Compound  Space group  Method  Result
Al1 Ru1 Zr1  Cmcm, no. 63  r2SCAN  optical absorption per unit volume of a small spherical particle in water between 400 and 700 nm 13 μm²/μm³; optical absorption per unit volume of a small spherical particle in water between 700 and 1350 nm 6.6 μm²/μm³
Co1 O4 P1  Cmcm, no. 63  r2SCAN+U  VB1–VB2 splitting in the spin channel of the VBM 0.19 eV
Mg1 Nb1 Sc2  Cmmm, no. 65  r2SCAN  V/N 21.9 Å³ per atom
Au1 Cu1 In1 Ti1  F-43m, no. 216  r2SCAN  V/N 16.6 Å³ per atom
CrTa6C3S6  C2/m  r2SCAN  V/N 15.3 Å³ per atom
Cs2 La1 Se4 Y1  P-3m1, no. 164  r2SCAN+rVV10  me* 0.58 m0
Ca1 Mg1 S2  R-3m, no. 166  r2SCAN + spin-orbit coupling  SOC-induced split-off energy of the valence band 0.090 eV; spin-orbit-induced spin splitting in the valence band 0.00 meV; coefficient α of the SOC-induced valence-band spin splitting 0.00 eV Å; spin-orbit-induced spin splitting in the conduction band 0.00 meV; k-linear conduction-band spin-splitting coefficient 0.00 eV Å
K1 Te3 Y1 Zn1  Cmcm, no. 63  r2SCAN + spin-orbit coupling  spin-orbit-induced spin splitting in the valence band 0.00 meV; coefficient α of the SOC-induced valence-band spin splitting 0.00 eV Å; spin-orbit-induced spin splitting in the conduction band 0.00 meV; k-linear conduction-band spin-splitting coefficient 0.00 eV Å
Cr1 Ga1 Rh6  P4/mmm, no. 123  r2SCAN  V/N 13.6 Å³ per atom
Br1 F8 K2  C2/m, no. 12  r2SCAN shifted to the HSE06 gap  long-wavelength refractive index 1.56; clamped-ion dielectric permittivity ε(∞) 2.44; refractive index at 589 nm 1.59; long-wavelength birefringence 0.120; birefringence Δn at 589 nm 0.142; Abbe number 24
Au2 Cs1 Sb1 Se4  I222, no. 23  r2SCAN+rVV10  V/N 32.4 Å³ per atom
In1 Ir2 La3 Mg3  P-62m, no. 189  r2SCAN  V/N 24.1 Å³ per atom